DFT results

* CsZn2GaSe4 (I222, orthorhombic): r2SCAN+D3(BJ)-ATM direction-averaged hole mass m_h (harmonic mean) 1.009 mₑ
* SnGeSeTe (R3m, rhombohedral): mBJ (remark: doubtful) direction-averaged hole mass m_h (harmonic mean) 0.157 mₑ
* Pb2CdSe2Te (P3m1): GLLB-SC direction-averaged hole mass m_h (harmonic mean) 0.535 mₑ
* Mg3ZnSTe3 (R3m, rhombohedral): GGA-PBEsol direction-averaged hole mass m_h (harmonic mean) 0.390 mₑ, arithmetic mean of the Voigt and Reuss shear moduli 14.88 GPa, Young's modulus (Voigt–Reuss–Hill average) 40.06 GPa, c11 68.03 GPa, c12 36.27 GPa